According to PBE+D3(BJ), Hf<sub>3</sub>S<sub>3</sub>Te<sub>2</sub>Se [P31m, trigonal] (+2% [11-20] uniaxial strain, lateral dimensions fixed) has a total energy per atom referenced to zero strain of 2.857 meV atom⁻¹ and a longitudinal stress in uniaxial tension (+) or compression (−) of 2.043 GPa.
At the PBE+D3(BJ) level, MgSnZn<sub>2</sub>O<sub>4</sub> [C2/m, monoclinic] shows a ΔH<sub>f</sub> of -1.57 eV per atom.
At the PBE+D3(BJ) level, Ca<sub>2</sub>PI [R-3m, rhombohedral] shows an electron effective mass of 0.43 m₀.
At the r²SCAN+rVV10 level, HfCo5NiGe6 [Cmm2] (remark: doubtful: the run may have ended in a false, metastable or unconverged electronic or spin state) shows a D(E) averaged from about 0.4 eV below to about 0.4 eV above E<sub>F</sub> of 0.648 states/eV per atom, a spin polarisation in the vicinity of the Fermi level of -13.47 % and a maximum site-projected spin moment of 1.327 Bohr magnetons.
At the GGA-PBEsol level, ScCo4Al8 [I4/mmm] (-0.8% biaxial strain in the (110) plane) shows a D(E) averaged from about 0.4 eV below to about 0.4 eV above E<sub>F</sub> of 0.649 states/eV per atom, a total energy per atom referenced to zero strain of 1.687 meV atom⁻¹ and a mean in-plane normal stress in the tension-positive convention of -2.463 GPa.
At the r²SCAN+D3(BJ) level, Ga<sub>2</sub>Al<sub>2</sub>SnO<sub>8</sub> [C2/m, monoclinic] ((100)-plane biaxial strain: +2%, cell clamped out of plane) shows a calculated minimum vertical band gap of 3.330 eV.
According to GGA-PBE, a two-dimensional crystal of Sn<sub>4</sub>Se<sub>3</sub>STe<sub>4</sub> (isotropic in-plane strain of +1%) (remark: doubtful) has a WF of 5.57 eV.
At the HSE level, Sr<sub>2</sub>TiSnO<sub>6</sub> [I4/m, tetragonal] (pressure: 4 GPa) shows a calculated minimum vertical band gap of 4.688 eV.
At the PET-MAD-S 1.6 (machine-learned potential) level, BeZnO2 [P3m1] (+1.5% biaxial strain in the (0001) plane) shows a volume per atom of 9.4 A^3/atom.
According to GGA-PBEsol, MgCd2ZnSe4 [Amm2] has a calculated band-gap energy of 0.97 eV.
At the GGA-PBE level, Hf<sub>4</sub>CNS<sub>2</sub> [P-3m1, trigonal] shows a cell parameter a of 3.366 Å, a unit-cell edge length c of 11.96 Å, a theoretical density of 11.38 g/cc and a mean nearest-neighbour (NN) spacing of 2.366 Å.
At the HSE06@PBE level, ordered In<sub>0.5</sub>Ga<sub>0.5</sub>O [R3m, rhombohedral] shows a calculated minimum vertical band gap of 0.589 eV.